DFT (r2SCAN) run on BaSr3Zn2 in P4mm, Zr_Sr defect (13-fold site), 1 of 12 replaced finished: density of states N(E) averaged over approximately EF ± 0.4 eV = 0.816 states/eV per atom
r²SCAN+D3(BJ) run on LaCuO3(010) slab in Pbcm, 6.3 Å thick layer finished: calculated band gap = 0.94 eV
HISS run on Pt4Ag, (101) thin film, ≈10-Å-thick layer, film plane {531} in the underlying cubic frame finished: work function φ = 5.09 eV
DFT (r2SCAN) run on HfRh4Zn2Al in P4/mmm, In_Al defect, 1 of 4 replaced finished: density of states N(E) averaged over approximately EF ± 0.4 eV = 0.234 states/eV per atom
DFT (r2SCAN) run on LaPtPdIn in P-6m2 finished: volume = 22.1 Å³/atom
DFT-PBEsol run on HgGa2Se2 in C2/m finished: volume = 26.3 Å³/atom
DFT (r2SCAN) run on KCeSe4(100) slab in P4/nbm, 9.4 Å thick layer finished: ionization potential = 3.95 eV
DFT-PBEsol run on CaAuAgIn in F-43m, (110) surface, 4.9 Å film finished: work function φ = 3.20 eV